{"formula": "Si2SeCTe5", "sg": "P3m1", "case": "at 4 GPa", "xc": "LDA (VWN)", "remark": "doubtful: the cell's symmetry or starting geometry may have kept it from a lower structure", "electronic DOS in a window of about ±0.2 eV centered on the Fermi energy [states/eV per atom]": 0.535}